DFT results

Formula; System; Method; Remark; Result
amorphous mixed oxide of indium, gallium and zinc in the atomic proportions 4:1:1; O atom (bonded to 3 In at 2.04 to 2.11 Å), defect-free quenched configuration #4; HSE06 on r²SCAN geometries; "such values missed their lab check; a learned potential made the glass"; nuclear quadrupole coupling constant C_Q of ¹⁷O 6.36 MHz
amorphous mixed oxide of indium, gallium and zinc in the atomic proportions 1:1:4; "O atom (bonded to 1 Ga and 3 Zn; 3.87 Å from the defect) at an O vacancy holding two H (charge +2; as one H on metal and a hydroxyl; the missing O was bonded to 2 Ga and 1 Zn; nearest metals Ga at 1.8 Å, Zn at 1.9 Å, Ga at 2.0 Å, Ga at 3.2 Å and Ga at 3.4 Å)"; LAK on r²SCAN geometries; "such values missed their lab check; a learned potential made the glass"; nuclear quadrupole coupling constant C_Q of ¹⁷O 1.67 MHz
amorphous InGaZnO₄ with a low mass density of 4.75 g cm⁻³; "O atom (bonded to 2 Ga and 1 Zn; 2.77 Å from the defect) at an O vacancy holding two H (charge 0; as two H on metals; the missing O was bonded to 2 In and 1 Ga; nearest metals Ga at 1.7 Å, In at 2.0 Å, In at 2.4 Å, Ga at 3.3 Å and Zn at 3.8 Å)"; r²SCAN; "such values missed their lab check; a learned potential made the glass"; "nuclear quadrupole coupling constant C_Q of ¹⁷O 5.58 MHz; electric field gradient asymmetry parameter 0.54"
amorphous mixed oxide of indium, gallium and zinc in the atomic proportions 1:3:2; "O atom (bonded to 1 Ga and 2 Zn; 3.64 Å from the defect) at an O vacancy holding one H (charge -1; as H on metal; the missing O was bonded to 3 Ga and 1 Zn; nearest metals Ga at 2.0 Å, Ga at 2.2 Å, Ga at 2.4 Å, Zn at 2.4 Å and Ga at 3.0 Å)"; LAK on r²SCAN geometries; "such values missed their lab check; a learned potential made the glass; it may ionize in a larger cell; metals trap two of the electrons, and in HSE06 such forms are almost never as stable as charge +1; includes a lasting rearrangement of the glass"; nuclear quadrupole coupling constant C_Q of ¹⁷O 4.89 MHz
amorphous In-Zn oxide (In:Zn = 1:2); "O atom (bonded to 1 In and 2 Zn; 3.74 Å from the defect) at interstitial H (charge -1; as a hydroxyl; nearest metals Zn at 2.5 Å, Zn at 2.5 Å, In at 2.5 Å, Zn at 2.6 Å and Zn at 2.8 Å)"; LAK on r²SCAN geometries; "such values missed their lab check; a learned potential made the glass; metals trap two of the electrons, and in HSE06 such forms are almost never as stable as charge +1"; nuclear quadrupole coupling constant C_Q of ¹⁷O 3.20 MHz
amorphous mixed oxide of indium, gallium and zinc in the atomic proportions 1:3:6; "O atom (bonded to 1 Ga and 3 Zn; 3.06 Å from the defect) at interstitial H (charge -1; as a hydroxyl; nearest metals Zn at 2.5 Å, Ga at 2.5 Å, In at 2.6 Å, Zn at 2.6 Å and Zn at 2.9 Å)"; r²SCAN; "such values missed their lab check; a learned potential made the glass; metals trap two of the electrons, and in HSE06 such forms are almost never as stable as charge +1; includes a lasting rearrangement of the glass; the sign means little, as η is near 1"; "nuclear quadrupole coupling constant C_Q of ¹⁷O -2.29 MHz; electric field gradient asymmetry parameter 0.92"
amorphous In-Ga oxide (In:Ga = 2:1); "O atom (bonded to 3 In and 1 Ga; 3.92 Å from the defect) at interstitial H (charge -1; as a hydroxyl; nearest metals In at 2.4 Å, In at 2.6 Å, In at 2.7 Å, In at 2.8 Å and Ga at 3.1 Å)"; r²SCAN; "such values missed their lab check; a learned potential made the glass; metals trap two of the electrons, and in HSE06 such forms are almost never as stable as charge +1"; "nuclear quadrupole coupling constant C_Q of ¹⁷O -2.10 MHz; electric field gradient asymmetry parameter 0.54"
amorphous mixed oxide of indium, gallium and zinc in the atomic proportions 4:2:3; "O atom (bonded to 3 In and 1 Zn; 2.88 Å from the defect) at an O vacancy holding one H (charge +1; as H on metal; the missing O was bonded to 1 In, 1 Ga and 2 Zn; nearest metals Zn at 1.8 Å, Zn at 2.1 Å, In at 2.5 Å, Ga at 2.9 Å and Zn at 3.4 Å)"; LAK on r²SCAN geometries; "such values missed their lab check; a learned potential made the glass; the sign means little, as η is near 1"; nuclear quadrupole coupling constant C_Q of ¹⁷O -2.09 MHz
amorphous form of Ga₂O₃; "O atom (bonded to 3 Ga; 2.79 Å from the defect) at interstitial H (charge -1; as a hydroxyl; nearest metals Ga at 2.4 Å, Ga at 2.6 Å, Ga at 2.7 Å, Ga at 2.8 Å and Ga at 2.9 Å)"; HSE06 on r²SCAN geometries; "such values missed their lab check; a learned potential made the glass; metals trap two of the electrons, and in HSE06 such forms are almost never as stable as charge +1; includes a lasting rearrangement of the glass"; nuclear quadrupole coupling constant C_Q of ¹⁷O 4.91 MHz
amorphous In-Ga-Zn oxide (In:Ga:Zn = 3:1:2); "O atom (bonded to 3 In and 1 Zn; 1.91 Å from the defect) at interstitial H (charge -1; as a hydroxyl; nearest metals In at 2.3 Å, In at 2.4 Å, In at 2.4 Å, In at 2.8 Å and In at 2.9 Å)"; r²SCAN; "such values missed their lab check; a learned potential made the glass; it may ionize in a larger cell; metals trap two of the electrons, and in HSE06 such forms are almost never as stable as charge +1"; "nuclear quadrupole coupling constant C_Q of ¹⁷O 2.99 MHz; electric field gradient asymmetry parameter 0.71"
amorphous mixed oxide of indium, gallium and zinc in the atomic proportions 10:1:1; "O atom (bonded to 4 In; 2.63 Å from the defect) at an O vacancy holding two H (charge 0; as two H on metals; the missing O was bonded to 4 In; nearest metals In at 2.1 Å, In at 2.2 Å, In at 2.3 Å, In at 2.3 Å and In at 3.4 Å)"; HSE06 on r²SCAN geometries; "such values missed their lab check; a learned potential made the glass"; nuclear quadrupole coupling constant C_Q of ¹⁷O -1.24 MHz
amorphous In2O3; "O atom (bonded to 3 In; 2.87 Å from the defect) at an O vacancy (charge +2; the missing O was bonded to 3 In; nearest metals In at 2.2 Å, In at 2.4 Å, In at 2.6 Å, In at 3.2 Å and In at 3.6 Å)"; r²SCAN; "such values missed their lab check; a learned potential made the glass"; "nuclear quadrupole coupling constant C_Q of ¹⁷O 5.19 MHz; electric field gradient asymmetry parameter 0.61"
a-GaZnO (Ga:Zn = 1:5); O atom (bonded to 1 Ga and 3 Zn at 1.83 to 2.30 Å), defect-free quenched configuration #1; HSE06 on r²SCAN geometries; "such values missed their lab check; a learned potential made the glass"; nuclear quadrupole coupling constant C_Q of ¹⁷O 2.62 MHz
amorphous In-Ga oxide (In:Ga = 1:1); "O atom (of a hydroxyl; neighbours Ga at 1.92 Å (which has 5 O), In at 2.21 Å (6 O), In at 2.52 Å (6 O); H at 0.969 Å; 0.97 Å from the defect) at interstitial H (charge +1; as a hydroxyl; nearest metals Ga at 2.4 Å, In at 2.6 Å, Ga at 2.9 Å, In at 3.0 Å and In at 3.2 Å)"; LAK on r²SCAN geometries; "such values missed their lab check; a learned potential made the glass"; "nuclear quadrupole coupling constant C_Q of ¹⁷O -6.98 MHz; electric field gradient asymmetry parameter 0.37"
amorphous Ga-Zn oxide (Ga:Zn = 1:2); "O atom (bonded to 1 Ga and 3 Zn; 2.98 Å from the defect) at an O vacancy holding one H (charge +1; as H on metal; the missing O was bonded to 2 Ga and 1 Zn; nearest metals Ga at 1.7 Å, Zn at 2.9 Å, Ga at 3.0 Å, Zn at 3.4 Å and Zn at 3.4 Å)"; HSE06 on r²SCAN geometries; "such values missed their lab check; a learned potential made the glass; the sign means little, as η is near 1"; nuclear quadrupole coupling constant C_Q of ¹⁷O -3.56 MHz
amorphous In-Ga-Zn oxide (In:Ga:Zn = 2:3:1); "O atom (bonded to 2 Ga and 1 Zn; 3.32 Å from the defect) at an O vacancy (charge 0; the missing O was bonded to 1 In and 2 Ga; nearest metals In at 1.4 Å, Ga at 2.0 Å, Ga at 2.5 Å, Zn at 3.5 Å and Ga at 3.5 Å)"; LAK on r²SCAN geometries; "such values missed their lab check; a learned potential made the glass"; nuclear quadrupole coupling constant C_Q of ¹⁷O 5.15 MHz
amorphous mixed oxide of indium, gallium and zinc in the atomic proportions 5:1:3; "O atom (bonded to 1 In, 1 Ga and 2 Zn; 2.52 Å from the defect) at an O vacancy (charge 0; the missing O was bonded to 2 In, 1 Ga and 1 Zn; nearest metals In at 1.6 Å, In at 2.0 Å, Zn at 2.5 Å, Ga at 2.8 Å and Zn at 3.6 Å)"; LAK on r²SCAN geometries; "such values missed their lab check; a learned potential made the glass; the sign means little, as η is near 1"; nuclear quadrupole coupling constant C_Q of ¹⁷O 2.88 MHz
amorphous mixed oxide of indium, gallium and zinc in the atomic proportions 1:1:2; "O atom (bonded to 4 Zn; 3.27 Å from the defect) at an O vacancy holding one H (charge +1; as H on metal; the missing O was bonded to 1 In, 1 Ga and 2 Zn; nearest metals Zn at 2.0 Å, Zn at 2.0 Å, In at 2.2 Å, Ga at 2.5 Å and Zn at 3.4 Å)"; r²SCAN; "such values missed their lab check; a learned potential made the glass"; "nuclear quadrupole coupling constant C_Q of ¹⁷O -0.81 MHz; electric field gradient asymmetry parameter 0.28"
amorphous mixed oxide of indium, gallium and zinc in the atomic proportions 5:1:6; "O atom (bonded to 1 In and 3 Zn; to 2 In and 2 Zn without the defect; 3.14 Å from the defect) at an O vacancy holding one H (charge -1; as H on metal; the missing O was bonded to 2 In and 2 Zn; nearest metals In at 1.6 Å, In at 1.9 Å, In at 2.5 Å, Zn at 2.5 Å and Zn at 2.8 Å)"; LAK on r²SCAN geometries; "such values missed their lab check; a learned potential made the glass; it may ionize in a larger cell; metals trap two of the electrons, and in HSE06 such forms are almost never as stable as charge +1; includes a lasting rearrangement of the glass"; nuclear quadrupole coupling constant C_Q of ¹⁷O -1.59 MHz
amorphous In-Ga oxide (In:Ga = 3:1); "O atom (bonded to 2 In and 1 Ga; 2.56 Å from the defect) at an O vacancy holding one H (charge +1; as H on metal; the missing O was bonded to 2 In and 2 Ga; nearest metals Ga at 2.0 Å, In at 2.1 Å, Ga at 2.3 Å, In at 2.7 Å and Ga at 3.3 Å)"; HSE06 on r²SCAN geometries; "such values missed their lab check; a learned potential made the glass"; nuclear quadrupole coupling constant C_Q of ¹⁷O 5.54 MHz
amorphous In-Zn oxide (In:Zn = 5:1); "O atom (neighbours In at 2.11 Å (which has 5 O), In at 2.13 Å (6 O), In at 2.30 Å (5 O), In at 2.38 Å (6 O); 1.7 Å from the defect) at an O vacancy (charge +2; the missing O was bonded to 3 In; nearest metals In at 2.0 Å, In at 2.3 Å, In at 2.7 Å, In at 3.2 Å and In at 3.3 Å)"; LAK on r²SCAN geometries; "such values missed their lab check; a learned potential made the glass"; "nuclear quadrupole coupling constant C_Q of ¹⁷O -2.23 MHz; electric field gradient asymmetry parameter 0.35"
amorphous In-Ga-Zn oxide (In:Ga:Zn = 3:2:1); "O atom (bonded to 3 In and 1 Ga; 3.09 Å from the defect) at an O vacancy (charge 0; the missing O was bonded to 2 In and 2 Ga; nearest metals In at 1.9 Å, Ga at 2.2 Å, In at 2.3 Å, Ga at 2.4 Å and In at 2.9 Å)"; r²SCAN; "such values missed their lab check; a learned potential made the glass"; "nuclear quadrupole coupling constant C_Q of ¹⁷O 2.09 MHz; electric field gradient asymmetry parameter 0.63"
a-GaZnO (Ga:Zn = 1:1); "O atom (bonded to 1 Ga and 2 Zn; 2.80 Å from the defect) at an O vacancy holding one H (charge +1; as H on metal; the missing O was bonded to 2 Ga and 2 Zn; nearest metals Zn at 1.6 Å, Zn at 1.9 Å, Ga at 3.1 Å, Zn at 3.1 Å and Ga at 3.2 Å)"; r²SCAN; "such values missed their lab check; a learned potential made the glass; includes a lasting rearrangement of the glass"; "nuclear quadrupole coupling constant C_Q of ¹⁷O 5.66 MHz; electric field gradient asymmetry parameter 0.08"
amorphous In-Ga-Zn oxide (In:Ga:Zn = 3:1:1); "O atom (bonded to 3 In and 1 Zn; 1.73 Å from the defect) at interstitial H (charge -1; as a hydroxyl; nearest metals In at 2.5 Å, In at 2.6 Å, In at 2.7 Å, Zn at 2.8 Å and In at 2.8 Å)"; r²SCAN; "such values missed their lab check; a learned potential made the glass; metals trap two of the electrons, and in HSE06 such forms are almost never as stable as charge +1; includes a lasting rearrangement of the glass"; "nuclear quadrupole coupling constant C_Q of ¹⁷O -3.52 MHz; electric field gradient asymmetry parameter 0.65"